r²SCAN predicts that Co3Ga4 [R-3m, no. 166] has an rms vibrational amplitude of cobalt along a single axis at T = 0 K of 0.040 angstrom and an rms vibrational amplitude of gallium along a single axis at T = 0 K of 0.040 angstrom.